Simulation summary

Formula & Symmetry & Method & Result \\
\hline
rhombohedral VGaSe₂ & R-3m, rhombohedral & PBEsol & density of states N(E) averaged over approximately EF ± 0.2 eV 0.543 states/eV per atom; average vF 4.408 10⁵ m/s \\
FeRh2Pt3 & P3m1 & PBEsol & density of states N(E) averaged over approximately EF ± 0.2 eV 1.408 states/eV per atom; spin polarisation of the electronic states near the Fermi level 3.05 %; largest single-site spin moment (m_max) 2.787 μ_B \\